DFT results

SevenNet-l3i5 (machine-learned potential) predicts that tetragonal Pd2CuAl in P4/mmm, tetragonal has an E_f of -0.62 eV atom⁻¹.
r2SCAN predicts that orthorhombic Ge3Si2C3 in Fmm2, orthorhombic has an E_f of 0.28 eV atom⁻¹.